First-principles data

In2Al3As4Sb (Cm) / DFT (PBE) / effective mass of electrons: 0.04 m0
triclinic Ga₂Al₂SiGeO₁₀ (P1) / DFT (r2SCAN) / effective mass of electrons: 0.40 m0
Pb4SeSTe2 (P2/m) / DFT (PBEsol) / effective mass of electrons: 0.12 m0
MgCd2Cl6 (P-31m), sheet, 3 layers / revPBE+D3(BJ) / effective mass of electrons: 0.48 m0
monoclinic Si₂SeS₃ (C2) / PBE+D3 / effective mass of electrons: 0.50 m0
monoclinic Cd₃HgZnSe₅ (Cm) / GLLB-SC / effective mass of electrons: 0.07 m0
orthorhombic GaAlSbAs (I2₁2₁2₁) / DFT (PBEsol) (remark: doubtful) / effective mass of electrons: 0.12 m0
trigonal Hf₃ZrS₈ (P3̄m1), 2D sheet, 2 monolayers / GLLB-SC / effective mass of electrons: 0.48 m0
wurtzite MgO (P63mc) / DFT (PBEsol) / effective mass of electrons: 0.34 m0
monoclinic Sn₂S₃Se (Cm), 2D sheet, 1-layer / PBE+D3(BJ) (remark: doubtful) / effective mass of electrons: 0.36 m0
hexagonal BP (P6₃/mmc), 2D sheet, 2 monolayers / r2SCAN+rVV10 / effective mass of electrons: 0.09 m0
monoclinic Ti₂Sn₃S₁₀ (C2/m) / PBE+D3(BJ) / effective mass of electrons: 0.91 m0
rhombohedral InGaSe₂ (R3m), 2D sheet, 4 monolayers / DFT (LDA) / effective mass of electrons: 0.14 m0
rhombohedral KNbS₃ (R3m) / MS2 / effective mass of electrons: 0.51 m0
monoclinic CsAg₂Cl₂I (P2₁/m) / DFT (PBE) / effective mass of electrons: 0.42 m0
BN (P-6m2) / r2SCAN+rVV10 / effective mass of electrons: 0.79 m0
SnSSe, 2D sheet / DFT (LDA) / effective mass of electrons: 0.32 m0
monoclinic WMo₃TeS₄Se₃ (Pm) / LAK (remark: doubtful) / effective mass of electrons: 0.65 m0
monoclinic ZrPtS₂Se₂ (Pm) / MS2 / effective mass of electrons: 0.39 m0
orthorhombic WMoSSe₃ (Pmn2₁), 2D sheet, 1-layer / DFT (LDA) (remark: doubtful) / effective mass of electrons: 0.50 m0